First-principles data

BiGaHfO5 (C2/c) was studied in r²SCAN shifted to the HSE06 gap, where its n (λ = 589 nm, E at 23° to c) equals 2.19, its index of refraction for b-polarized light (589 nm) equals 2.26 and its refractive index at 589 nm for light polarized at 47° to a equals 2.27.